Simulation summary

[r2SCAN meta-GGA] ZrIrRhIn (space group I-4m2), Co substituting for Ir, 1 in 8: density of states within about 0.4 eV of the Fermi energy = 0.311 states/eV per atom
[r2SCAN+D3(BJ)] ZrVSe4 (space group P2/m), sheet, 2 layers: electron work function = 5.83 eV
[DFT-LDA] Sr2PtNiO6 (space group R-3), (11-20) surface, 11.1 Å film: density of states within about 0.2 eV of the Fermi energy = 0.647 states/eV per atom
[DFT (PBEsol)] RuNi2Al3(101) surface (space group P4/mmm), slab thickness = 8.4 Å: electron work function = 4.50 eV
[DFT (PBEsol)] Nb3WV2C6 (space group Pm), neutral C vacancy (site 5 of 6), 24-atom supercell, elemental reference states: E_form = -0.31 eV
[r2SCAN+SOC] VMoN2 (space group P-6m2), Ta incorporated on the vanadium sublattice, site fraction 1/9: density of states within about 0.4 eV of the Fermi energy = 0.450 states/eV per atom
[MACE-MPA-0+D3(BJ) (machine-learned potential)] CdPbTa2O7 (space group Imma): transverse sound velocity vt of the polycrystalline aggregate = 3.096 km/s, Debye temperature from elastic constants = 430.8 K
[PET-OMAD-S (machine-learned potential)] Pd4PtAg3 (space group Pm): B0 = 163 GPa
[DFT (PBEsol)] Pb2Ti3O8(110) surface (space group C2/m), slab thickness = 10.6 Å: E_vac − E_CBM = 3.15 eV
[DFT (PBEsol)] Ni8P (space group I4/mmm): transverse sound velocity vt of the polycrystalline aggregate = 2.984 km/s, Debye temperature from elastic constants = 459.4 K
[DFT-LDA] MgHfIr2(110) surface (space group P4/mmm), slab thickness = 9.1 Å (remark: doubtful: it includes the strain energy of another functional's geometry): surface energy γ = 2.52 J/m^2
[DFT (PBEsol)] Sr2Mg2Ag3AuZn2 (space group C2): atomic volume = 22.1 Å³/atom
[HSE06 hybrid DFT] Sc6ReO12 (space group R-3), (11-20) surface, 9.2 Å film: average nearest-neighbor distance ⟨dNN⟩ = 1.945 Å, extent of the slab's atomic coordinates along the surface normal = 8.382 Å, minimum atomic pair distance r_min = 1.760 Å
[rVV10] Zr2IBr5 (space group Amm2), Te incorporated on the I sublattice, site fraction 1/4: substitution energy = 0.67 eV
[DFT-LDA] Ni3In (space group P63/mmc), Ag substituting for Ni, 8.33% Ag (remark: doubtful): net spin magnetisation per cell = 0.004 μ_B
[DFT (PBEsol)] Cd5S2Se3 (space group R3m), (11-20) surface, 4.2 Å film: VBM depth below vacuum = 5.81 eV